At the DFT (PBEsol) level, hcp Ru (space group P6_3/mmc) (+1.5% axial strain in the [0001] direction) shows a lowest optical phonon at the zone centre (negative if imaginary) of 192.7 cm⁻¹.
At the hybrid DFT (HSE06) level, AuNi7 (space group Fm-3m) shows a calculated band gap of 0.00 eV.